Computed values

[RPBE//rev-vdW-DF2] CH₃C(CH)O* → CH₃CCH* + O* on Mo(110) (remark: not checked against measurements): reaction energy relative to isolated adsorbed species, without coadsorbate interactions = -2.24 eV
[r²SCAN+rVV10//rev-vdW-DF2] surface reaction Ru(C₂H₅)(CO)_ads → Ru(C₂H₅)_ads + CO_ads over Ru(101̄1) (remark: this method puts whole depositions too far uphill): reaction energy relative to isolated adsorbed species, without coadsorbate interactions = -0.21 eV